Calculated properties

## aqueous cleavage of the Si-O bond of Si(CH=CH2)(CH3)2-OSiH3 (a cluster model of a silylated oxide or low-k film) by F⁻, 1 M etchant, 3 more waters treated explicitly, associative channel
ωB97M-V/SMD//B3LYP-D4 results
remark: this method missed its lab check
electronic complexation energy (reactant complex minus separated reactants): -30.3 kJ/mol
TS1 electronic energy relative to the free reactants (Si-F bond forms): 9.0 kJ/mol
electronic energy change on forming the intermediate adduct from the isolated reactants: -4.3 kJ/mol
ΔE(TS2, Si–O cleavage) relative to separated reactants: 4.8 kJ/mol
relative electronic energy of the product complex (separated reactants set to zero): -4.0 kJ/mol

## the aqueous cleavage of the Si-N bond of SiF3-NHSiH3 (a cluster model of silicon nitride) by HF, 4 further explicit waters, etchant at 1 mol/L, associative path
ωB97M-V/SMD//B3LYP-D4 results
remark: this method missed its lab check
electronic complexation energy (reactant complex minus separated reactants): -24.2 kJ/mol
ΔE_el(separated reactants → TS1, Si–F formation + H transfer): -27.8 kJ/mol
E_el(INT1, adduct) − E_el(separated reactants): -79.0 kJ/mol
electronic energy of the second transition state (hydrogen transfer) with respect to the isolated reactants: -61.9 kJ/mol
electronic energy ΔE of intermediate 2 (adduct) referenced to the free reactants: -89.6 kJ/mol
electronic energy of the third transition state (formation of the Si–O bond) with respect to the isolated reactants: -79.5 kJ/mol

## aqueous Al-N scission with HBr as the etching species (AlCl₂(H₂O)-NH₂ cluster for AlN), extra explicit H2O: 3, etchant: 1 mol/L, preassociated, pathway: metal binds incoming ligand first
ωB97M-V/SMD//B3LYP-D4 results
remark: this method missed its lab check; includes the metal's uptake of water; the metal may hold too few waters
electronic complexation energy (reactant complex minus separated reactants): -107.1 kJ/mol
TS1 electronic energy relative to the free reactants (Al-Br bond forms): -68.3 kJ/mol
E_el(intermediate) − E_el(separated reactants) with the bond intact and a new non-H2O ligand on the metal: -74.6 kJ/mol
E_elec(TS2, Al–N breaking and H transfer) − E_elec(separated reactants): -4.5 kJ/mol
relative electronic energy of the product complex (separated reactants set to zero): -62.9 kJ/mol

## the aqueous cleavage of the Si-N bond of Si(OH)3-NHSi(OH)3 (a cluster model of silicon nitride) by H2F3⁻, 3 further explicit waters, etchant at 1 mol/L, associative path
ωB97M-V/SMD//B3LYP-D4 results
remark: this method missed its lab check
electronic complexation energy (reactant complex minus separated reactants): -77.6 kJ/mol
ΔE_el(separated reactants → TS1, Si–F formation + H transfer): -47.1 kJ/mol
electronic energy change on forming the intermediate adduct from the isolated reactants: -115.7 kJ/mol
E_elec(TS2, Si–N breaking and H transfer) − E_elec(separated reactants): -84.1 kJ/mol
relative electronic energy of the product complex (separated reactants set to zero): -140.8 kJ/mol

## the aqueous cleavage of the Si-N bond of SiF3-NHSi(NH2)3 (a cluster model of silicon nitride) by H3PO4, 3 further explicit waters, etchant at 1 mol/L, associative path
ωB97M-V/SMD//B3LYP-D4 results
remark: this method missed its lab check
electronic complexation energy (reactant complex minus separated reactants): -71.9 kJ/mol
TS1 electronic energy relative to the free reactants (Si-O bond forms): -73.4 kJ/mol
E_el(INT1, adduct) − E_el(separated reactants): -120.0 kJ/mol
electronic energy change from the isolated reactants to transition state 2 (2 transfers of hydrogen): -76.5 kJ/mol
electronic energy ΔE of intermediate 2 (adduct) referenced to the free reactants: -111.9 kJ/mol
electronic energy of the third saddle point (Si-N breaking) relative to the separated-reactant limit: -90.9 kJ/mol

## attack of HF(aq) that breaks the Si–N bond of SiF₃-NHSi(NH₂)₃ (a cluster representing silicon nitride), 1 M etchant, 3 more waters treated explicitly, associative channel
ωB97M-V/SMD//B3LYP-D4 results
remark: this method missed its lab check
electronic complexation energy (reactant complex minus separated reactants): -52.3 kJ/mol
TS1 electronic energy relative to the free reactants (Si-F bond forms): -48.6 kJ/mol
E_el(INT1, adduct) − E_el(separated reactants): -122.7 kJ/mol
ΔE‡_elec (separated reactants → TS2, Si–O bond formation): -89.8 kJ/mol
electronic energy ΔE of intermediate 2 (adduct) referenced to the free reactants: -106.0 kJ/mol
TS3 electronic energy relative to the sum of the isolated reactant energies (2-fold H transfer): -71.7 kJ/mol

## Zr–O bond cleavage in Zr(OH)₃-OZr(OH)₃ (a cluster model of ZrO₂) by HF₂⁻ in aqueous solution, 1 further explicit water, 1 mol/L etchant, metal-first pathway (the new group binds the metal first)
ωB97M-V/SMD//B3LYP-D4 results
remark: this method missed its lab check; includes the metal's uptake of water; the metal may hold too few waters; with so few waters the separated reactants lie too high, so the etchant seems too reactive; forms with a further bridge, which can be much lower, were left out
electronic complexation energy (reactant complex minus separated reactants): -82.3 kJ/mol
TS1 electronic energy relative to the free reactants (Zr-F bond forms): -61.9 kJ/mol
electronic energy of INT1 (scissile bond intact, new group other than water bound to the metal) relative to the isolated reactants: -151.3 kJ/mol
ΔE‡_elec (separated reactants → TS2, Zr–F bond formation): -122.7 kJ/mol
relative electronic energy of intermediate 2 with the bond uncleaved and a new ligand other than water at the metal center (separated reactants = 0): -201.7 kJ/mol
relative electronic energy of TS3 (H transfer, separated reactants set to zero): -137.1 kJ/mol

## H₃O⁺-assisted Si–O bond scission of Si(OH)₂F-OH by aqueous H₃PO₄, with 3 extra water molecules treated explicitly, 1 mol L⁻¹ preassembled etchant, via an associative pathway
ωB97M-V/SMD//B3LYP-D4 results
remark: this method missed its lab check
electronic complexation energy (reactant complex minus separated reactants): -56.4 kJ/mol
TS1 electronic energy relative to the free reactants (Si-O bond forms): -34.0 kJ/mol
E_el(INT1, adduct) − E_el(separated reactants): -50.6 kJ/mol
electronic energy of the second transition state (hydrogen transfer) with respect to the isolated reactants: -28.0 kJ/mol
electronic energy ΔE of intermediate 2 (adduct) referenced to the free reactants: -35.8 kJ/mol
electronic energy of INT3 (adduct) relative to the separated reactants: -37.3 kJ/mol

## aqueous cleavage of the Si-P bond of SiF3-PH2 (a cluster model of phosphorus-doped silicon) by HF, 1 M etchant, 3 more waters treated explicitly, associative channel
ωB97M-V/SMD//B3LYP-D4 results
remark: this method missed its lab check
electronic complexation energy (reactant complex minus separated reactants): -18.8 kJ/mol
ΔE_elec of TS1 (Si–F formation, 2 H transfers) vs. separated reactants: -14.8 kJ/mol
E_el(INT1, adduct) − E_el(separated reactants): -54.8 kJ/mol
electronic energy change from the isolated reactants to transition state 2 (2 transfers of hydrogen): -9.3 kJ/mol
electronic energy ΔE of intermediate 2 (adduct) referenced to the free reactants: -62.7 kJ/mol
electronic energy of the third transition state (formation of the Si–O bond) with respect to the isolated reactants: -57.9 kJ/mol

## Ge-Ge bond cleavage in GeH₂(GeH₃)-GeH₃ (a cluster model of germanium) by HF₂⁻ in aqueous solution, 1 M etchant, +2 explicit H2O, direct reaction, no adduct formed
ωB97M-V/SMD//B3LYP-D4 results
remark: this method missed its lab check
electronic complexation energy (reactant complex minus separated reactants): -19.8 kJ/mol
electronic energy of the transition state relative to the separated reactants (2 Ge-F bonds form, Ge-Ge breaks and H transfer): 103.4 kJ/mol
relative electronic energy of the product complex (separated reactants set to zero): -11.6 kJ/mol

## the aqueous cleavage of the V-O bond of VO(OH)2-OVO(OH)2 (a cluster model of V2O5) by acid hydrolysis with H3O⁺, 3 further explicit waters, etchant at 1 mol/L, hydrolysis
ωB97M-V/SMD//B3LYP-D4 results
remark: this method missed its lab check; includes the metal's uptake of water; the metal may hold too few waters; forms with a further bridge, which can be much lower, were left out
electronic complexation energy (reactant complex minus separated reactants): -45.4 kJ/mol
TS electronic energy relative to free reactants (V-O bond breaking): -15.9 kJ/mol
relative electronic energy of the product complex (separated reactants set to zero): -28.6 kJ/mol